Computed values

## BaO3 [Aea2]
r²SCAN results
bulk modulus B0: 54 GPa

## MnSnTe4Tl2 [I-42m]
r2SCAN+rVV10 results
bulk modulus B0: 27 GPa

## La3As2Se [Immm]
r²SCAN results
bulk modulus B0: 71 GPa

## SrZnSbF [P4/nmm]
r2SCAN+rVV10 results
bulk modulus B0: 54 GPa

## Hf3OZn [Cmcm]
r²SCAN results
bulk modulus B0: 161 GPa

## FeK3O3 [C2/m]
r²SCAN results
bulk modulus B0: 44 GPa

## Na3NdBr6 [R-3]
r2SCAN+rVV10 results
bulk modulus B0: 15 GPa

## Co3NiSi8 [Pm-3m]
r²SCAN results
bulk modulus B0: 195 GPa

## BFMg2O3 [Pnma]
GGA-PBEsol results
bulk modulus B0: 125 GPa

## Cs3P7 [P41]
r²SCAN results
bulk modulus B0: 12 GPa

## S3Zr2 [C2/m]
r²SCAN results
bulk modulus B0: 84 GPa

## Ba2TiO4 [P21/c]
r2SCAN+rVV10 results
bulk modulus B0: 72 GPa

## AuGaSTe [Cc]
r2SCAN+rVV10 results
bulk modulus B0: 33 GPa

## Au3CsPb4 [Cmcm]
r²SCAN results
bulk modulus B0: 43 GPa

## ilmenite-type GeO3Zn [R-3]
r²SCAN results
bulk modulus B0: 195 GPa

## B4O11Sc2Sr2 [P-1]
r²SCAN results
bulk modulus B0: 114 GPa